Computed values

Q: What does PET-OMat-S (machine-learned potential) give for fcc aluminum?
A: The arithmetic mean of the Voigt and Reuss shear moduli is 26.90 GPa, the Hill-averaged Young's modulus is 72.19 GPa, the elastic tensor component C$_{11}$ is 104.8 GPa, the elastic tensor component C$_{12}$ is 61.78 GPa, the elastic tensor component C$_{44}$ is 31.21 GPa and the Poisson's ratio (Hill) is 0.342.
Experimentally, it has a shear modulus of 25 GPa, a Young's modulus of 70 GPa (thin rod), a C11 of 108.2 GPa (fcc), a C12 of 60.7 GPa (300 K), a C44 of 28 GPa (fcc, single crystal, 298 K) and a Poisson's ratio of 0.33 (fcc).

Q: What does PBE give for MgBe3O4 (P3m1)?
A: The arithmetic mean of the Voigt and Reuss shear moduli is 78.96 GPa, the Hill-averaged Young's modulus is 205.1 GPa, the elastic tensor component C$_{11}$ is 294.2 GPa, the elastic tensor component C$_{12}$ is 101.7 GPa and the elastic tensor component C$_{13}$ is 88.03 GPa.

Q: What does MEAM (force field) give for Pd5Cu2 (C2/m)?
A: The arithmetic mean of the Voigt and Reuss shear moduli is 43.97 GPa, the Hill-averaged Young's modulus is 121.9 GPa, the Poisson's ratio (Hill) is 0.386, the longitudinal sound speed in the polycrystalline material is 4.550 km/s, the polycrystalline shear wave velocity is 1.959 km/s and the Debye temperature (elastic) is 275.8 K.

Task: estimate the PET-OMAD-S (machine-learned potential) result for GaAl5As2P4 (Pm).
Answer: arithmetic mean of the Voigt and Reuss shear moduli 40.22 GPa, Hill-averaged Young's modulus 102.7 GPa, largest normal-mode wavenumber at the simulation cell's Brillouin-zone center 443.6 cm⁻¹ and excess enthalpy over a mechanical mixture of Pmm2 GaAl$_{5}$As$_{6}$ and Pmm2 GaAl$_{5}$P$_{6}$ 3.095 meV/atom

Q: What does PET-OMAD-S (machine-learned potential) give for Au$_{5}$Li$_{2}$ (C2/m, #12)?
A: The arithmetic mean of the Voigt and Reuss shear moduli is 28.91 GPa and the Hill-averaged Young's modulus is 78.76 GPa.

Task: estimate the MACE-MPA-0 (machine-learned potential) result for Ni$_{4}$Pd (R$\bar{3}$m, #166).
Answer: arithmetic mean of the Voigt and Reuss shear moduli 87.63 GPa, Hill-averaged Young's modulus 229.8 GPa, elastic tensor component C$_{11}$ 342.4 GPa, elastic tensor component C$_{12}$ 150.8 GPa, elastic tensor component C$_{13}$ 121.5 GPa and elastic tensor component C$_{33}$ 354.9 GPa

Q: What does MACE-MPA-0 (machine-learned potential) give for LaSi2NbO8 (I-4m2)?
A: The arithmetic mean of the Voigt and Reuss shear moduli is 54.73 GPa, the Hill-averaged Young's modulus is 147.6 GPa, the elastic tensor component C$_{11}$ is 268.5 GPa, the elastic tensor component C$_{12}$ is 46.77 GPa, the elastic tensor component C$_{13}$ is 123.0 GPa and the elastic tensor component C$_{33}$ is 417.0 GPa.

Q: What does PET-MAD-S 1.6 (machine-learned potential) give for Al$_{2}$As$_{5}$GaSb$_{2}$ (Cm, #8)?
A: The arithmetic mean of the Voigt and Reuss shear moduli is 20.66 GPa, the Hill-averaged Young's modulus is 53.95 GPa and the largest normal-mode wavenumber at the simulation cell's Brillouin-zone center is 363.4 cm⁻¹.